gaseous GaF2Br, name: bromodifluorogallium; r2SCAN-D4//ωB97X-D3(BJ) (remark: not checked against measurements); adiabatic ionization potential 11.36 eV; vertical electron affinity (VEA) 0.73 eV; adiabatic electron affinity (AEA) 2.00 eV; anion vertical electron detachment energy (VEDE) 3.23 eV
formation of SiH2* and iPr-AMD* from SiH2N(C(CH3)(NCH(CH3)2))(CH(CH3)2)* on δ-Ni2Si(100) terminated by nickel (unit cell edges b < a < c), iPr-amd: N,N'-diisopropylacetamidinate; harmonic transition-state theory on RPBE//rev-vdW-DF2; 200 °C forward rate constant, log10(k/s⁻¹) 7.3; 300 °C forward rate constant, log10(k/s⁻¹) 8.2; 400 °C forward rate constant, log10(k/s⁻¹) 8.8; log10 of the reverse rate constant in s⁻¹ at 300 °C, per site at unit coverages 9.3
4H-SiC, Mn on the Si site, on the hexagonal site of Si, net spin 4 μB at charge -1 and 5 μB at charge -2; r²SCAN; mass-weighted atomic displacement between the relaxed -1 and -2 charge states 0.70 amu^½ Å; max. atomic displacement, -1/-2 0.07 angstrom
dissociative electron attachment to gas-phase SiF3(SH) producing SiF3⁻ and SH; PBE0-D3(BJ)//ωB97X-D3(BJ) (remark: not checked against measurements); thermodynamic threshold energy at 0 K 1.74 eV
amorphous InGaZnO4 of low density (5.24 g/cm³), In atom (bonded to 6 O at 2.11 to 2.37 Å), defect-free, quenched sample 1; r²SCAN (remark: such values missed their lab check, which had only other elements; a learned potential made the glass); nuclear quadrupole interaction constant C_Q(¹¹⁵In) -143 MHz; electric field gradient asymmetry parameter 0.71
the reaction SiHCl3* → SiHCl2* + Cl* on Co/Si-terminated CoSi2(110); optB88-vdW//rev-vdW-DF2 (remark: the same calculation in rev-vdW-DF2 missed its lab check; it probably has a faster way to split); E_TS − E_IS, with the adsorbed reactant as initial state 0.46 eV; apparent activation energy relative to the gas-phase reactant -0.07 eV
an O vacancy with added SH near the interface of amorphous Al2O3 on amorphous InGaZnO4, 0.6 Å into the amorphous Al2O3 from interface 1; HISS (remark: one site in one model; a lower structure may be missing; the passivant doesn't stay bonded at the defect; not checked against measurements); binding energy (positive if bound) relative to a free SH radical, charge +2 before and after -0.84 eV; BE vs. free SH radical (mid-gap E_F in a-InGaZnO4, positive = bound) 0.42 eV
pair of neutral As and Pb atoms in vacuum, lowest electronic state found, spin-unrestricted; scalar-relativistic r2SCAN; net number of unpaired electrons at 0.35 Å 1; net number of unpaired electrons at 0.45 Å 3; net number of unpaired electrons at 0.5 Å 3; net number of unpaired electrons at 0.6 Å 3; net number of unpaired electrons at 0.7 Å 1; net number of unpaired electrons at 0.8 Å 1